First-principles data

VMoO5 in P4/n
functional: r2SCAN+rVV10
magnetic moment: 0.14 μ_B/atom

(110) Fe2CoNi surface in P4/mmm, 6.0 Å film
functional: DFT-LDA
magnetic moment: 1.91 μ_B/atom

L11 NiCu in R-3m, (11-20) surface, 6.2 Å film
functional: BLYP
magnetic moment: 0.21 μ_B/atom

(110) MnFeNi surface in Pmmm, 6.0 Å film
functional: r²SCAN
magnetic moment: 2.35 μ_B/atom

MnFeP2S6 in C2
functional: DFT-LDA
magnetic moment: 0.78 μ_B/atom

SbVTe2Se2, 2D form
functional: GGA-PBE
magnetic moment: 0.19 μ_B/atom

D019 WCo3 in P63/mmc
functional: GGA-PBE
magnetic moment: 0.21 μ_B/atom

NiS, (001) slab, about 14 Å thick, with O for the outermost S
functional: GGA-PBEsol
magnetic moment: 0.40 μ_B/atom

Mn3Ga in P63/mmc
functional: DFT-LDA
magnetic moment: 0.53 μ_B/atom
experimental value: Mn3Ga (D022, I4/mmm): saturation moment per atom 0.26 μB

(110) Mn2IrGe surface in F-43m, 6.2 Å film
functional: r²SCAN
magnetic moment: 1.96 μ_B/atom

L12-ordered Fe3Pt
functional: DFT-LDA
magnetic moment: 1.93 μ_B/atom
experimental value: saturation moment per atom 2.24 μB (Cu3Au type, 0 K, ordered state)

MnPtTe2 in P-3m1, (10-10) surface, 11.1 Å film
functional: GGA-PBE
magnetic moment: 1.16 μ_B/atom